Relaxed structures from a DFT study of these cases:
- an In vacancy with added H near the interface of amorphous HfO2 on amorphous In2O3
- an In vacancy near the interface of amorphous HfO2 on amorphous In2O3

They can include metastable forms and reference structures, such as a clean host or a free molecule. Learned potentials proposed many of the starting structures, and made any amorphous part.

A periodic cell (Hf40In51O158, charge +1), relaxed in r2SCAN:
249
Lattice="11 0 0 0 11 0 0 0 26.2338" pbc="T T T"
O 10.908 9.497 0.02
O 9.55 7.135 0.233
Hf 7.74 8.168 0.201
O 5.885 9.473 0.239
Hf 5.62 5.484 0.343
O 0.036 4.602 0.449
O 3.943 6.47 0.541
In 9.874 0.251 0.61
O 1.109 0.823 0.582
In 1.856 5.725 0.564
O 7.768 0.893 0.748
O 2.761 3.694 1.006
O 2.847 9.656 1.126
In 5.769 0.344 1.384
In 0.814 2.925 1.441
In 4.393 8.297 1.457
O 3.819 1.271 1.593
O 6.555 7.207 1.675
O 8.709 9.329 1.661
O 9.959 1.989 1.884
In 10.748 8.316 1.905
In 7.972 2.84 2.056
O 5.603 4.602 2.118
O 1.526 7.228 2.109
In 2.172 0.132 2.458
O 6.134 2.009 2.653
In 4.218 3.053 2.716
O 1.059 4.735 2.95
O 8.268 4.664 3.121
O 0.243 10.161 3.092
O 5.665 10.112 3.179
O 1.428 1.931 3.306
In 7.513 9.095 3.309
O 4.292 7.438 3.415
In 6.498 5.904 3.484
In 10.186 5.3 3.643
O 10.004 7.416 3.724
In 2.386 6.395 3.813
In 10.344 1.364 3.896
O 8.302 1.901 4.078
O 3.538 4.463 4.22
In 6.392 0.875 4.541
O 7.144 7.538 4.539
O 2.742 10.486 4.478
O 4.391 1.935 4.649
In 1.596 3.57 4.707
O 10.453 3.362 4.752
In 4.279 8.961 4.88
O 7.938 10.335 4.928
In 0.859 9.546 5.056
O 2.284 7.985 5.329
O 6.444 4.939 5.435
In 8.345 3.526 5.476
O 1.297 5.541 5.626
In 8.966 7.474 5.639
O 10.78 0.423 5.691
O 9.281 5.446 5.728
In 4.841 3.627 5.839
In 3.255 0.806 6.095
O 5.169 10.591 6.132
O 6.739 2.317 6.194
O 1.896 2.514 6.475
O 10.409 8.816 6.473
In 9.061 10.512 6.626
O 4.663 7.791 6.666
In 2.658 6.645 7.045
In 10.784 4.895 7.1
In 6.062 6.214 7.173
O 7.619 7.783 7.212
O 4.219 5.078 7.3
O 9.684 3.02 7.429
In 0.391 1.522 7.546
O 4.264 2.208 7.493
O 1.962 10.807 7.525
In 6.075 1.242 7.823
In 5.849 9.199 7.821
O 7.503 10.669 8.065
O 1.616 4.96 8.194
O 10.131 6.418 8.422
O 10.215 10.994 8.372
In 3.007 3.515 8.541
O 7.296 5.038 8.624
In 0.378 9.133 8.552
O 1.75 7.604 8.666
O 4.849 10.763 8.973
In 8.27 7.058 9.128
O 6.023 7.582 9.164
O 1.592 2.043 9.389
In 8.745 3.366 9.352
In 2.779 0.221 9.473
O 6.699 2.238 9.565
In 0.741 5.957 9.818
O 9.591 8.785 9.776
O 10.535 4.191 9.943
In 8.767 10.736 9.975
In 6.038 4.323 10.186
O 4.044 3.96 10.279
O 1.375 9.956 10.327
O 9.391 1.656 10.633
In 5.766 0.604 10.778
O 6.98 9.886 10.944
In 0.47 2.777 11.146
O 3.771 0.8 11.244
O 7.92 7.111 11.239
O 3.658 7.396 11.25
In 5.777 7.893 11.222
O 7.838 4.083 11.284
O 1.663 4.784 11.546
O 0.471 7.173 11.55
O 5.741 5.776 11.724
In 2.069 8.581 11.655
In 9.623 8.119 11.832
In 3.653 5.394 11.96
In 8.351 2.416 12.415
O 9.106 10.152 12.387
O 6.688 1.135 12.526
In 3.407 2.101 12.769
O 10.265 3.572 12.782
In 7.623 5.586 12.821
O 1.355 1.782 12.894
In 0.212 5.481 13.038
O 4.429 3.764 13.154
O 5.595 8.776 13.175
O 9.421 6.615 13.434
In 7.113 10.214 13.352
O 10.171 10.399 13.356
O 2.747 9.089 13.536
O 10.84 9.135 13.492
O 9.224 1.644 14.111
O 7.173 3.617 14.151
O 3.837 6.136 14.166
O 1.216 4.262 14.423
O 3.881 0.985 14.458
Hf 0.073 2.532 14.539
In 2.158 10.759 14.519
O 6.591 6.109 14.572
Hf 4.263 8.14 14.667
O 0.738 6.861 14.805
Hf 5.319 4.39 14.858
O 8.243 8.915 14.859
O 6.924 0.38 15.182
Hf 10.036 7.867 15.166
O 0.53 0.574 15.31
Hf 2.272 5.601 15.543
Hf 7.957 2.288 15.579
O 9.647 3.647 15.688
O 3.487 3.945 15.919
O 5.688 8.355 16.002
O 3.477 9.873 16.023
Hf 4.911 0.705 16.191
O 5.83 2.653 16.214
O 9.087 6.456 16.275
O 3.071 7.348 16.267
Hf 6.966 6.948 16.421
Hf 8.109 10.173 16.517
O 9.169 0.891 16.634
O 0.879 2.594 16.613
O 5.596 5.408 16.737
O 10.101 9.242 16.733
Hf 9.325 4.719 17.323
Hf 0.127 0.911 17.39
O 1.709 5.159 17.42
O 7.964 3.24 17.513
Hf 2.374 8.73 17.502
O 6.225 10.751 17.456
O 3.614 1.209 17.598
Hf 2.538 3.233 17.647
O 7.764 8.45 17.689
Hf 6.198 4.042 18.023
O 1.392 10.431 17.953
O 0.733 7.625 18.121
O 7.57 5.677 18.241
O 4.378 3.451 18.573
O 10.587 4.54 18.817
Hf 9.992 8.679 18.806
O 8.538 10.405 18.772
O 1.516 1.759 18.965
O 10.085 1.658 19.06
Hf 6.591 9.727 19.113
O 3.297 9.135 19.184
Hf 2.95 0.283 19.418
Hf 1.214 5.91 19.362
O 5.859 7.909 19.407
O 3.16 6.363 19.573
O 2.128 3.988 19.657
O 9.077 7.266 19.847
O 5.003 10.834 19.9
O 6.119 4.506 20.093
Hf 0.237 3.016 20.154
Hf 7.167 6.442 20.194
O 10.505 9.951 20.266
Hf 8.974 0.646 20.421
Hf 4.093 3.722 20.543
O 7.234 1.84 20.597
O 0.508 7.493 20.641
Hf 4.074 7.704 20.556
O 3.651 1.76 20.812
O 7.23 10.28 21.034
O 0.292 4.978 21.21
O 1.95 10.79 21.204
O 8.447 5.18 21.261
O 9.592 2.547 21.364
O 5.509 6.671 21.514
Hf 5.667 0.821 21.557
Hf 7.479 3.526 21.83
Hf 9.912 6.579 21.838
Hf 0.861 9.154 21.75
O 1.105 2.528 22.008
O 3.211 4.775 22.002
O 7.834 7.628 21.975
O 2.799 8.111 22.045
O 5.392 2.886 22.149
O 9.348 0.171 22.37
O 10.034 8.569 22.648
O 4.278 10.958 22.725
Hf 2.49 1.104 22.838
Hf 8.077 9.595 22.873
Hf 1.328 4.489 23.039
O 6.489 4.809 23.201
O 0.661 6.508 23.23
Hf 10.25 1.835 23.293
Hf 6.542 6.823 23.383
O 6.808 0.348 23.499
O 8.218 2.8 23.516
Hf 4.469 4.431 23.626
O 6.193 8.856 23.616
O 0.826 0.633 23.808
O 3.025 2.851 23.83
O 1.188 9.073 23.829
O 9.212 6.311 23.876
O 10.768 3.704 24.032
O 4.601 6.466 23.964
Hf 2.662 7.342 24.01
O 2.523 5.264 24.526
Hf 5.062 10.324 24.523
Hf 10.508 7.9 24.682
O 8.612 9.041 24.797
O 3.162 0.443 24.872
O 3.571 8.933 24.903
O 9.383 1.15 25.021
Hf 7.465 1.812 25.114
In 9.44 4.824 25.379
O 6.918 6.574 25.429
O 5.021 3.898 25.512
O 5.523 1.14 25.582
O 1.331 7.42 25.619
Hf 1.833 10.081 25.588
In 3.581 2.252 25.885
O 7.876 3.631 26.21

A periodic cell (Hf40In51O158, charge +1), relaxed in r2SCAN:
249
Lattice="11 0 0 0 11 0 0 0 26.2338" pbc="T T T"
O 7.779 3.717 0.006
O 10.879 9.505 0.002
O 9.526 7.149 0.23
Hf 7.713 8.172 0.169
O 5.854 9.473 0.248
Hf 5.692 5.417 0.321
O 0.001 4.6 0.442
In 1.865 5.69 0.46
O 3.986 6.398 0.505
In 9.823 0.25 0.629
O 1.048 0.822 0.603
O 7.711 0.929 0.753
O 2.708 3.681 1.01
O 2.807 9.634 1.132
In 5.709 0.335 1.396
In 0.753 2.917 1.444
In 4.351 8.253 1.368
O 3.755 1.263 1.604
O 6.566 7.177 1.645
O 8.68 9.366 1.622
O 9.888 2.004 1.928
In 10.734 8.281 1.859
O 1.503 7.141 2.047
In 7.888 2.847 2.056
O 5.599 4.557 2.113
In 2.111 0.113 2.465
O 6.082 1.973 2.691
In 4.19 3.032 2.716
O 0.963 4.668 2.986
O 0.23 10.08 3.064
O 8.173 4.642 3.224
O 5.609 10.098 3.184
O 1.329 1.902 3.326
In 7.478 9.123 3.255
O 4.303 7.37 3.36
In 6.301 5.98 3.476
In 10.118 5.296 3.638
In 2.36 6.341 3.748
O 9.934 7.394 3.668
In 10.258 1.42 3.955
O 8.225 1.931 4.115
O 3.49 4.45 4.188
O 7.046 7.594 4.508
O 2.703 10.473 4.482
In 6.338 0.859 4.601
O 4.338 1.933 4.676
In 1.575 3.517 4.708
In 4.266 8.944 4.815
O 10.391 3.394 4.923
O 7.932 10.337 4.889
In 0.821 9.516 5.033
O 2.258 7.944 5.221
In 8.145 3.657 5.354
O 6.314 4.991 5.418
O 1.296 5.506 5.615
In 8.866 7.516 5.562
O 10.726 0.395 5.684
O 9.198 5.498 5.756
In 4.761 3.616 5.866
In 3.246 0.75 6.129
O 5.132 10.557 6.09
O 6.682 2.367 6.255
O 10.362 8.768 6.437
O 1.879 2.442 6.464
O 4.597 7.802 6.635
In 9.017 10.477 6.621
In 10.766 4.804 6.953
In 2.627 6.632 6.955
In 5.967 6.229 7.203
O 7.592 7.791 7.204
O 4.11 5.073 7.285
In 0.339 1.484 7.541
O 4.231 2.196 7.529
O 1.886 10.739 7.52
O 9.829 3.029 7.694
In 5.785 9.22 7.832
In 6.08 1.347 7.968
O 7.429 10.718 8.005
O 1.459 4.771 8.221
O 10.156 10.953 8.374
O 1.521 7.451 8.481
In 0.361 9.142 8.541
In 2.942 3.45 8.586
O 7.204 4.996 8.565
O 9.888 5.779 8.737
O 4.702 10.756 8.913
In 8.205 7.061 9.112
O 5.922 7.495 9.091
O 1.464 1.957 9.418
In 2.674 0.147 9.487
In 9.057 3.861 9.459
O 9.544 8.684 9.616
In 0.81 5.856 9.835
O 6.443 2.114 9.873
In 8.652 10.657 9.928
In 6.005 4.265 10.117
O 4.011 4.054 10.222
O 1.334 9.843 10.341
O 9.243 1.672 10.54
O 6.721 9.758 10.541
In 5.503 0.414 10.849
O 10.608 4.215 10.913
In 0.215 2.218 11.176
O 7.849 4.144 11.201
O 7.91 7.16 11.22
In 5.739 7.882 11.176
O 3.557 0.819 11.278
O 3.613 7.463 11.295
O 0.412 7.145 11.381
O 1.849 4.931 11.564
O 5.787 5.762 11.686
In 9.656 8.219 11.801
In 1.905 8.551 11.872
In 3.755 5.439 11.98
O 8.82 10.127 12.028
In 7.859 2.297 12.139
O 6.499 0.866 12.577
In 7.705 5.638 12.763
O 1.223 1.714 12.908
In 3.26 2.105 12.864
In 0.256 5.407 12.855
O 9.802 2.913 13.019
O 4.445 3.704 13.113
O 5.77 8.688 13.165
O 9.532 6.555 13.349
O 0.054 8.996 13.263
O 2.993 9.096 13.531
In 7.284 10.096 13.464
O 9.327 1.731 13.864
O 7.143 3.486 13.947
O 4.014 6.098 14.175
O 1.274 4.131 14.268
O 3.696 0.976 14.532
O 0.897 6.629 14.543
O 6.804 5.996 14.588
Hf 0.17 2.506 14.698
Hf 4.425 8.138 14.704
In 2.078 10.51 14.664
Hf 5.368 4.388 14.807
O 8.571 9.062 14.927
Hf 10.438 8.014 14.956
O 6.988 0.447 15.167
O 0.571 0.617 15.361
Hf 7.924 2.373 15.547
Hf 2.364 5.56 15.488
O 9.639 3.696 15.562
O 1.047 8.918 15.766
O 3.509 3.9 15.865
O 5.984 8.395 15.884
O 3.724 9.829 16.05
Hf 4.873 0.666 16.162
O 5.88 2.726 16.169
O 9.319 6.58 16.252
O 3.228 7.268 16.259
Hf 7.202 6.958 16.399
O 9.172 1.046 16.489
Hf 8.152 10.27 16.576
O 0.81 2.617 16.688
O 5.675 5.476 16.678
O 10.151 9.775 17.106
Hf 9.429 4.787 17.227
O 1.709 5.167 17.348
Hf 0.096 0.789 17.443
O 8.001 3.341 17.414
Hf 2.315 8.661 17.375
O 6.206 10.736 17.424
O 3.645 1.271 17.58
Hf 2.54 3.205 17.641
O 7.921 8.487 17.729
O 1.575 10.489 17.943
Hf 6.224 4.114 17.967
O 0.686 7.604 18.142
O 7.66 5.726 18.189
O 4.385 3.546 18.522
O 10.592 4.551 18.791
Hf 9.993 8.682 18.842
O 8.396 10.568 18.813
O 1.498 1.742 18.975
O 10.056 1.656 19.058
Hf 6.549 9.763 19.116
O 3.252 9.106 19.174
Hf 1.197 5.912 19.344
Hf 2.937 0.243 19.381
O 5.865 7.911 19.358
O 2.11 3.976 19.617
O 3.154 6.312 19.571
O 9.065 7.261 19.902
O 4.978 10.853 19.879
O 6.145 4.543 20.047
Hf 0.22 3.014 20.125
Hf 7.167 6.466 20.169
O 10.476 9.989 20.262
Hf 8.919 0.699 20.443
Hf 4.086 3.768 20.497
Hf 4.041 7.718 20.491
O 7.196 1.883 20.618
O 0.496 7.514 20.628
O 3.669 1.8 20.775
O 7.159 10.311 21.072
O 0.281 4.992 21.184
O 1.944 10.812 21.198
O 8.422 5.208 21.291
O 9.568 2.578 21.367
Hf 5.609 0.869 21.529
O 5.497 6.691 21.473
Hf 0.855 9.173 21.732
Hf 7.453 3.566 21.847
Hf 9.897 6.599 21.829
O 1.081 2.541 21.99
O 3.179 4.773 21.983
O 7.805 7.664 21.987
O 2.793 8.135 22.012
O 5.364 2.944 22.14
O 9.307 0.199 22.39
O 10.022 8.592 22.637
O 4.259 0.002 22.732
Hf 2.45 1.123 22.825
Hf 8.048 9.617 22.874
Hf 1.305 4.5 23.007
O 6.462 4.839 23.218
O 0.674 6.534 23.194
Hf 10.218 1.858 23.3
Hf 6.472 6.86 23.341
O 8.192 2.845 23.543
O 6.788 0.386 23.553
Hf 4.439 4.438 23.602
O 6.165 8.889 23.634
O 0.79 0.66 23.804
O 2.994 2.859 23.822
O 1.181 9.1 23.807
O 9.242 6.329 23.883
O 4.542 6.487 23.895
O 10.75 3.727 24.021
Hf 2.637 7.362 23.964
O 2.493 5.272 24.515
Hf 5.028 10.351 24.524
Hf 10.49 7.92 24.661
O 8.601 9.063 24.791
O 3.115 0.447 24.875
O 3.55 8.934 24.91
O 9.353 1.202 25.054
Hf 7.415 1.816 25.105
In 9.408 4.829 25.366
O 6.889 6.597 25.384
O 4.986 3.884 25.488
O 5.469 1.15 25.611
O 1.315 7.44 25.597
Hf 1.803 10.073 25.587
In 3.534 2.257 25.879

A periodic cell (Hf40In51O158, charge +2, net moment 1 μB), relaxed in r2SCAN:
249
Lattice="11 0 0 0 11 0 0 0 26.2338" pbc="T T T"
O 10.866 9.46 0.022
Hf 7.695 8.13 0.175
Hf 5.617 5.422 0.331
O 9.504 7.12 0.263
O 5.835 9.459 0.26
O 10.978 4.551 0.488
In 1.859 5.615 0.476
In 9.778 0.186 0.589
O 1.07 0.76 0.569
O 3.919 6.393 0.569
O 7.712 0.878 0.729
O 2.707 3.628 0.989
O 2.727 9.528 1.186
In 0.76 2.792 1.281
In 5.749 0.321 1.399
In 4.384 8.255 1.402
O 3.795 1.225 1.598
O 8.654 9.342 1.642
O 6.518 7.185 1.662
O 9.906 1.931 1.852
In 10.665 8.338 1.886
In 7.943 2.851 2.042
O 5.597 4.564 2.121
O 1.482 7.158 2.103
In 2.147 0.122 2.45
O 6.129 1.986 2.658
In 4.205 3.021 2.707
O 1.113 5.035 2.904
O 8.271 4.713 3.021
O 0.235 10.154 3.08
O 1.417 2.011 3.22
O 5.648 10.125 3.224
In 7.49 9.111 3.312
O 4.287 7.48 3.405
In 6.514 5.9 3.456
In 10.154 5.343 3.584
O 10.012 7.452 3.706
In 10.338 1.407 3.865
In 2.483 6.433 3.893
O 8.306 1.983 4.101
O 3.544 4.461 4.197
O 7.169 7.534 4.521
O 2.734 10.532 4.468
In 6.408 0.907 4.561
O 10.495 3.441 4.607
O 4.405 1.953 4.652
In 1.605 3.62 4.662
In 4.303 9.018 4.87
O 7.962 10.381 4.894
In 0.867 9.584 5.048
O 2.311 8.037 5.344
O 6.475 4.941 5.41
In 8.366 3.56 5.52
O 1.356 5.565 5.638
In 8.993 7.502 5.629
O 10.797 0.481 5.656
O 9.324 5.471 5.706
In 4.863 3.637 5.837
In 3.264 0.839 6.092
O 5.173 10.616 6.148
O 6.746 2.334 6.227
O 1.908 2.558 6.422
O 10.423 8.863 6.454
In 9.081 10.56 6.596
O 4.694 7.813 6.66
In 10.829 4.958 7.109
In 6.1 6.231 7.148
In 2.709 6.698 7.073
O 7.637 7.803 7.185
O 4.257 5.103 7.271
O 9.708 3.075 7.368
In 0.428 1.576 7.522
O 4.26 2.216 7.511
O 1.983 10.853 7.524
In 5.871 9.222 7.824
In 6.08 1.268 7.867
O 7.528 10.695 8.042
O 1.664 5.038 8.198
O 10.241 0.059 8.329
O 10.184 6.504 8.39
In 3.04 3.577 8.537
In 0.434 9.214 8.539
O 7.323 5.058 8.595
O 1.801 7.68 8.68
O 4.905 10.77 9.025
In 8.31 7.094 9.096
O 6.098 7.634 9.185
In 8.759 3.393 9.321
O 1.617 2.112 9.352
In 2.832 0.315 9.469
O 6.735 2.237 9.603
O 9.637 8.854 9.743
O 10.559 4.25 9.847
In 0.776 6.038 9.814
In 8.801 10.796 9.915
O 4.084 4.05 10.244
In 6.083 4.354 10.201
O 1.44 10.027 10.303
O 9.436 1.692 10.618
In 5.814 0.575 10.856
O 7.165 9.923 11.015
In 0.462 2.872 11.1
O 3.815 0.875 11.246
O 7.896 4.102 11.245
O 8.006 7.07 11.199
O 3.757 7.359 11.169
In 5.867 7.859 11.257
O 1.667 4.863 11.516
O 0.541 7.297 11.539
In 2.226 8.614 11.533
O 5.814 5.758 11.782
In 9.66 8.165 11.775
In 3.698 5.389 11.962
In 8.355 2.434 12.395
O 6.767 1.091 12.583
O 9.409 9.992 12.738
O 1.263 1.903 12.814
In 3.329 2.067 12.838
O 10.215 3.713 12.757
In 7.761 5.594 12.821
In 0.255 5.581 13.011
O 4.415 3.722 13.137
O 5.72 8.77 13.181
O 2.889 9.069 13.427
In 7.29 10.181 13.414
O 9.523 6.778 13.451
O 10.515 9.566 13.638
O 9.241 1.646 14.085
O 7.212 3.624 14.079
O 3.927 6.121 14.154
O 1.224 4.328 14.406
O 3.681 0.96 14.521
Hf 0.025 2.619 14.453
O 6.723 6.108 14.55
In 2.086 10.524 14.605
Hf 4.358 8.144 14.677
Hf 5.377 4.405 14.796
O 0.831 6.815 14.765
O 8.247 8.89 15.043
O 6.877 0.385 15.21
Hf 10.187 8.101 15.21
O 0.498 0.661 15.272
Hf 7.934 2.307 15.567
Hf 2.378 5.555 15.563
O 1.044 8.887 15.612
O 9.665 3.688 15.67
O 3.507 3.897 15.899
O 5.788 8.373 15.992
O 3.624 9.834 16.002
Hf 4.857 0.653 16.165
O 5.841 2.683 16.158
O 9.236 6.586 16.334
O 3.214 7.268 16.313
Hf 7.087 6.988 16.377
O 0.911 2.383 16.466
O 9.076 0.946 16.637
Hf 8.008 10.217 16.615
O 5.641 5.439 16.652
O 10.025 9.537 16.929
Hf 9.338 4.785 17.292
Hf 0 0.78 17.438
O 1.669 5.068 17.389
Hf 2.24 8.636 17.362
O 7.957 3.299 17.458
O 6.128 10.731 17.506
O 3.615 1.209 17.612
Hf 2.543 3.153 17.635
O 7.783 8.447 17.791
O 1.438 10.45 17.905
Hf 6.178 4.075 17.955
O 0.627 7.559 18.122
O 7.566 5.701 18.208
O 4.343 3.497 18.527
O 10.56 4.481 18.797
Hf 9.888 8.646 18.815
O 8.4 10.46 18.834
O 1.432 1.731 18.907
O 10.026 1.604 19.073
O 3.152 9.066 19.155
Hf 6.501 9.702 19.159
Hf 2.876 0.198 19.368
Hf 1.165 5.865 19.357
O 5.792 7.868 19.394
O 2.083 3.922 19.645
O 3.114 6.267 19.592
O 9.041 7.199 19.893
O 4.893 10.743 19.938
Hf 0.192 2.972 20.138
O 6.093 4.496 20.056
Hf 7.114 6.417 20.176
O 10.445 9.914 20.251
Hf 8.885 0.64 20.452
Hf 4.044 3.721 20.508
Hf 3.99 7.689 20.5
O 7.16 1.82 20.614
O 0.484 7.445 20.654
O 3.626 1.746 20.763
O 7.13 10.264 21.085
O 0.242 4.938 21.198
O 1.892 10.776 21.192
O 8.383 5.161 21.289
O 9.538 2.524 21.364
Hf 5.57 0.812 21.535
O 5.443 6.655 21.501
Hf 0.815 9.12 21.731
Hf 7.417 3.513 21.835
Hf 9.866 6.548 21.831
O 1.051 2.493 22.004
O 3.152 4.731 22.004
O 7.777 7.616 21.991
O 2.763 8.097 22.043
O 5.327 2.888 22.144
O 9.295 0.138 22.386
O 9.997 8.533 22.648
O 4.225 10.948 22.744
Hf 2.426 1.071 22.827
Hf 8.025 9.565 22.885
Hf 1.281 4.455 23.021
O 6.438 4.786 23.219
O 0.643 6.473 23.224
Hf 10.204 1.807 23.286
Hf 6.446 6.806 23.348
O 6.761 0.331 23.541
O 8.179 2.792 23.521
Hf 4.42 4.386 23.609
O 6.155 8.833 23.664
O 0.775 0.599 23.808
O 2.985 2.801 23.83
O 1.148 9.032 23.834
O 9.211 6.278 23.9
O 4.526 6.431 23.95
Hf 2.615 7.309 23.988
O 10.744 3.663 24.054
O 2.47 5.215 24.534
Hf 5.016 10.309 24.528
Hf 10.47 7.857 24.676
O 8.594 9.027 24.807
O 3.11 0.39 24.896
O 3.53 8.884 24.934
O 9.341 1.147 25.027
Hf 7.408 1.78 25.092
In 9.393 4.771 25.369
O 6.864 6.557 25.408
O 4.973 3.861 25.505
O 5.469 1.117 25.596
O 1.29 7.367 25.638
Hf 1.794 10.019 25.586
In 3.563 2.206 25.868
O 7.801 3.635 26.21

A periodic cell (Hf40In51O158, charge +3), relaxed in r2SCAN:
249
Lattice="11 0 0 0 11 0 0 0 26.2338" pbc="T T T"
O 7.8 3.709 0.003
O 10.887 9.492 0.027
O 9.525 7.129 0.239
Hf 7.713 8.164 0.187
Hf 5.691 5.418 0.339
O 5.863 9.468 0.266
O 0.025 4.588 0.461
In 1.892 5.671 0.475
O 3.985 6.399 0.526
In 9.82 0.237 0.6
O 1.086 0.8 0.594
O 7.731 0.919 0.742
O 2.739 3.67 1.007
O 2.797 9.585 1.174
In 5.754 0.331 1.405
In 0.79 2.88 1.395
In 4.395 8.247 1.4
O 3.801 1.251 1.605
O 8.69 9.349 1.642
O 6.572 7.17 1.661
O 9.931 1.978 1.882
In 10.727 8.31 1.88
In 7.945 2.843 2.056
O 5.614 4.56 2.128
O 1.494 7.13 2.081
In 2.164 0.124 2.467
O 6.13 1.981 2.683
In 4.216 3.031 2.719
O 1.036 4.773 2.956
O 0.249 10.136 3.077
O 8.241 4.654 3.151
O 5.656 10.108 3.216
O 1.415 1.95 3.285
In 7.51 9.1 3.294
O 4.309 7.417 3.387
In 6.455 5.917 3.479
In 10.151 5.319 3.622
O 10.008 7.429 3.703
In 2.426 6.385 3.812
In 10.337 1.374 3.887
O 8.304 1.919 4.102
O 3.532 4.454 4.204
O 7.141 7.545 4.524
O 2.747 10.486 4.477
In 6.397 0.869 4.565
O 4.388 1.933 4.661
O 10.465 3.385 4.737
In 1.602 3.571 4.692
In 4.303 8.965 4.846
O 7.959 10.338 4.909
In 0.865 9.533 5.029
O 2.304 7.983 5.301
In 8.31 3.568 5.449
O 6.428 4.942 5.425
O 1.325 5.544 5.614
In 8.965 7.5 5.613
O 10.813 0.436 5.669
O 9.279 5.468 5.713
In 4.84 3.613 5.846
In 3.266 0.798 6.093
O 5.179 10.589 6.142
O 6.735 2.33 6.214
O 1.925 2.534 6.458
O 10.425 8.823 6.46
In 9.089 10.533 6.594
O 4.67 7.788 6.651
In 2.675 6.658 7.03
In 10.8 4.91 7.053
In 6.062 6.21 7.156
O 7.615 7.782 7.184
O 4.217 5.074 7.286
O 9.718 3.046 7.429
In 0.416 1.554 7.523
O 4.26 2.178 7.528
O 1.986 10.822 7.536
In 5.866 9.205 7.79
In 6.09 1.246 7.852
O 7.534 10.676 8.043
O 1.604 4.972 8.184
O 10.246 0.029 8.333
O 10.137 6.392 8.413
In 3.015 3.541 8.523
In 0.451 9.204 8.515
O 7.291 5.035 8.606
O 1.767 7.624 8.653
O 4.916 10.742 9.023
In 8.28 7.063 9.078
O 6.062 7.624 9.168
In 8.752 3.381 9.329
O 1.598 2.078 9.37
In 2.841 0.289 9.463
O 6.737 2.21 9.599
O 9.635 8.811 9.719
In 0.764 5.994 9.801
In 8.81 10.77 9.898
O 10.503 4.257 9.994
O 4.052 3.994 10.248
In 6.05 4.299 10.18
O 1.433 10.006 10.29
O 9.44 1.663 10.63
In 5.822 0.554 10.837
O 7.19 9.916 11.033
In 0.465 2.795 11.114
O 3.823 0.83 11.244
O 7.953 7.071 11.182
O 3.711 7.335 11.199
In 5.816 7.838 11.222
O 7.858 4.062 11.261
O 1.659 4.809 11.521
O 0.519 7.245 11.524
In 2.172 8.588 11.529
O 5.781 5.735 11.738
In 9.64 8.117 11.732
In 3.676 5.347 11.954
In 8.367 2.402 12.398
O 6.76 1.077 12.583
O 9.45 9.983 12.707
O 1.283 1.844 12.84
In 3.349 2.031 12.823
O 10.216 3.619 12.788
In 7.71 5.575 12.776
In 0.229 5.512 12.987
O 4.429 3.691 13.133
O 5.651 8.771 13.126
O 9.478 6.712 13.392
O 2.781 9.066 13.44
In 7.26 10.147 13.388
O 10.527 9.489 13.54
O 9.243 1.598 14.094
O 7.228 3.581 14.107
O 3.892 6.106 14.132
O 1.251 4.268 14.384
O 3.687 0.935 14.516
Hf 0.066 2.554 14.512
O 6.669 6.031 14.516
Hf 4.275 8.132 14.605
In 2.009 10.555 14.594
O 0.782 6.738 14.703
Hf 5.347 4.34 14.814
O 8.252 8.898 14.95
O 6.887 0.355 15.198
Hf 10.147 7.995 15.173
O 0.459 0.634 15.295
Hf 2.349 5.559 15.541
Hf 7.934 2.255 15.594
O 9.651 3.62 15.678
O 0.912 8.929 15.678
O 3.504 3.896 15.886
O 5.762 8.319 15.86
O 3.579 9.835 15.995
Hf 4.846 0.65 16.166
O 5.832 2.645 16.157
O 9.145 6.483 16.236
O 3.15 7.298 16.25
Hf 7.044 6.925 16.357
O 0.904 2.557 16.551
Hf 8.012 10.172 16.585
O 9.12 0.872 16.65
O 5.629 5.403 16.666
O 9.892 9.176 16.938
Hf 9.329 4.75 17.291
Hf 2.249 8.704 17.325
Hf 0.067 0.935 17.434
O 1.738 5.119 17.404
O 7.954 3.259 17.476
O 6.163 10.765 17.503
O 3.571 1.179 17.596
Hf 2.55 3.19 17.657
O 7.581 8.45 17.682
Hf 6.196 4.065 17.997
O 1.255 10.416 18.01
O 0.722 7.543 18.114
O 7.578 5.695 18.21
O 4.379 3.455 18.543
O 10.587 4.538 18.78
O 8.494 10.372 18.838
O 1.46 1.764 18.945
Hf 10.136 8.692 18.973
O 10.021 1.682 19.062
O 3.167 9.122 19.114
Hf 6.541 9.737 19.164
Hf 1.214 5.902 19.347
Hf 2.889 0.23 19.406
O 5.806 7.914 19.388
O 2.111 3.962 19.646
O 3.152 6.313 19.612
O 9.021 7.333 19.854
O 4.918 10.757 19.955
O 6.098 4.543 20.067
Hf 0.201 3.032 20.15
Hf 7.13 6.467 20.181
Hf 8.915 0.665 20.45
O 10.5 10.056 20.378
Hf 4.069 3.743 20.521
Hf 4.003 7.764 20.492
O 7.181 1.864 20.6
O 0.438 7.588 20.585
O 3.65 1.768 20.772
O 7.17 10.315 21.079
O 0.269 5.022 21.179
O 8.421 5.213 21.249
O 1.946 10.813 21.222
O 9.554 2.577 21.367
O 5.466 6.74 21.483
Hf 5.603 0.847 21.551
Hf 7.447 3.558 21.826
Hf 9.871 6.619 21.84
Hf 0.855 9.196 21.801
O 1.075 2.562 22
O 3.174 4.765 21.998
O 7.805 7.651 21.992
O 2.766 8.149 22.03
O 5.352 2.922 22.145
O 9.269 0.223 22.41
O 10.009 8.6 22.668
O 4.246 0.001 22.757
Hf 2.45 1.133 22.844
Hf 8.044 9.626 22.902
Hf 1.298 4.518 23.013
O 6.45 4.852 23.171
O 0.676 6.559 23.178
Hf 10.212 1.872 23.299
Hf 6.459 6.866 23.355
O 6.774 0.385 23.547
O 8.176 2.851 23.529
Hf 4.439 4.435 23.608
O 6.169 8.892 23.647
O 0.777 0.651 23.779
O 3.002 2.857 23.84
O 9.249 6.325 23.883
O 4.536 6.485 23.909
O 1.176 9.096 23.859
O 10.747 3.742 24.033
Hf 2.637 7.362 23.987
O 2.487 5.273 24.521
Hf 5.029 10.353 24.536
Hf 10.485 7.915 24.684
O 8.605 9.07 24.818
O 3.112 0.442 24.895
O 3.554 8.929 24.934
O 9.355 1.219 25.047
Hf 7.418 1.835 25.107
In 9.416 4.842 25.391
O 6.889 6.592 25.392
O 5.013 3.884 25.486
O 5.484 1.145 25.615
O 1.308 7.407 25.621
Hf 1.822 10.066 25.624
In 3.572 2.25 25.882
